Simulation summary

IrRuGe4 (P4/mmm)
functional: MS0
E_form: -0.19 eV/atom

RbCu2AgTeSe (Cm)
functional: r2SCAN
E_form: -0.43 eV/atom

CdAu2Al (P4/mmm)
functional: MACE-MPA-0 (machine-learned potential)
remark: doubtful: it relaxed to a cell whose proportions differ from the given one's by over 8%
E_form: -0.20 eV/atom

CrWMo2Pt8 (I4/mmm)
functional: MACE-MPA-0 (machine-learned potential)
E_form: -0.31 eV/atom

V2GeN (P6_3/mmc)
functional: RPA@r2SCAN
E_form: -0.73 eV/atom

ScPtNiSn (F-43m)
functional: MS2
E_form: -0.75 eV/atom

Ca2CuAuZn4Sn2 (Amm2)
functional: PET-OMAD-S (machine-learned potential)
E_form: -0.34 eV/atom

Zn4SnS5 (I4/mmm)
functional: PBEsol
E_form: -0.49 eV/atom

Ti2Nb2VFe (C2/m)
functional: RPA@r2SCAN
E_form: 0.02 eV/atom

Sr4NiPtZn2N2 (I4/mmm)
functional: AM05
E_form: -0.37 eV/atom

Al3As2Sb (Imm2)
functional: r2SCAN
E_form: -0.48 eV/atom

Au2Cu2SnSb (R3m)
functional: PET-OMAD-S (machine-learned potential)
E_form: 0.07 eV/atom